- Sr2Au4Ga3Ge (space group P-4m2): DFT-r2SCAN avg. Bader charge (Sr) 1.45 e, avg. Bader charge (Au) -1.01 e, avg. Bader charge (Ga) 0.36 e, avg. Bader charge (Ge) 0.06 e
- GeV2O6 (space group P-1, #2): r²SCAN+U avg. Bader charge (Ge) 2.58 e, avg. Bader charge (V) 2.22 e, avg. Bader charge (O) -1.17 e
- SrPtS3 (space group Pnma): DFT-r2SCAN avg. Bader charge (Sr) 1.53 e, avg. Bader charge (Pt) 0.52 e, avg. Bader charge (S) -0.69 e
- MgMnGa4Se8 (space group P-4): r²SCAN+rVV10 avg. Bader charge (Mg) 1.64 e, avg. Bader charge (Mn) 1.13 e, avg. Bader charge (Ga) 1.08 e, avg. Bader charge (Se) -0.88 e
- ZnAu2Mg3Sc2 (space group P-4m2, #115): DFT-r2SCAN avg. Bader charge (Sc) 1.47 e, avg. Bader charge (Mg) 1.40 e, avg. Bader charge (Au) -3.09 e, avg. Bader charge (Zn) -0.97 e
- NiCo2Fe8 (space group C2/m, #12): DFT-r2SCAN avg. Bader charge (Fe) 0.10 e, avg. Bader charge (Co) -0.19 e, avg. Bader charge (Ni) -0.41 e
- AuCuRb2H6 (space group I4/mmm, #139): DFT-r2SCAN avg. Bader charge (Rb) 0.82 e, avg. Bader charge (Cu) 0.23 e, avg. Bader charge (Au) 0.00 e, avg. Bader charge (H) -0.31 e
- Tl3SbSe3 (space group P2_13, #198): r²SCAN+rVV10 avg. Bader charge (Tl) 0.51 e, avg. Bader charge (Sb) 0.87 e, avg. Bader charge (Se) -0.80 e